Simulation summary

Q: What does PBEsol give for the (100) surface of Cd2Hg3SeTe4 (Imm2) (4.6 Å film)?
A: The mean distance to the nearest neighbour is 2.687 Å, the distance between the film's outermost nuclei is 3.151 Å and the shortest distance between two atoms is 2.582 Å.

Task: estimate the PBEsol result for Gd₂O₂Se (101) (I4/mmm, No. 139) (10.9-Å-thick slab).
Answer: mean distance to the nearest neighbour 2.346 Å, distance between the film's outermost nuclei 9.666 Å and shortest distance between two atoms 2.108 Å

Q: What does PBEsol give for Sr₂HfZrN₄ (010) (C2/m, No. 12) (8.3-Å-thick slab)?
A: The mean distance to the nearest neighbour is 2.237 Å, the distance between the film's outermost nuclei is 7.235 Å and the shortest distance between two atoms is 2.048 Å.

Q: What does PBEsol give for Zn₃S₂Se (112̄0) (R3m, No. 160) (3.9-Å-thick slab)?
A: The mean distance to the nearest neighbour is 2.263 Å, the distance between the film's outermost nuclei is 2.500 Å and the shortest distance between two atoms is 2.239 Å.

Task: estimate the PBE result for MgIn (110) (P4/mmm, No. 123) (11.6-Å-thick slab).
Answer: mean distance to the nearest neighbour 3.174 Å, distance between the film's outermost nuclei 9.521 Å and shortest distance between two atoms 3.166 Å

Q: What does r²SCAN give for the (100) surface of ThCoSi3 (I4mm) (12.4 Å film)?
A: The mean distance to the nearest neighbour is 2.402 Å, the distance between the film's outermost nuclei is 10.62 Å and the shortest distance between two atoms is 2.173 Å.

Q: What does PBE+D3(BJ) give for a sheet of AgGaBr4 (C2/m) (2 layers)?
A: The mean distance to the nearest neighbour is 2.589 Å, the height between the outermost atoms is 9.132 Å and the mean spacing of the layers is 6.099 Å.

Task: estimate the PBE result for AlSb (110) (6.6-Å-thick slab).
Answer: mean distance to the nearest neighbour 2.692 Å, distance between the film's outermost nuclei 4.921 Å and shortest distance between two atoms 2.681 Å

Task: estimate the PBEsol result for Ti₂CrN₃ (001) (Immm, No. 71) (13.2-Å-thick slab).
Answer: mean distance to the nearest neighbour 2.029 Å, distance between the film's outermost nuclei 11.70 Å and shortest distance between two atoms 1.965 Å

Task: estimate the PBEsol result for the (100) surface of Cd3SeTe2 (Imm2) (4.5 Å film).
Answer: mean distance to the nearest neighbour 2.627 Å, distance between the film's outermost nuclei 2.936 Å and shortest distance between two atoms 2.560 Å

Task: estimate the PBEsol result for the (10-11) surface of Ca2P (R-3m) (14.2 Å film).
Answer: mean distance to the nearest neighbour 2.770 Å, distance between the film's outermost nuclei 11.66 Å and shortest distance between two atoms 2.702 Å

Q: What does PBE give for Sr₂NiMoO₆ (100) (I4/m, No. 87) (8.4-Å-thick slab) (remark: not the ground state)?
A: The mean distance to the nearest neighbour is 1.990 Å, the distance between the film's outermost nuclei is 8.196 Å and the shortest distance between two atoms is 1.759 Å.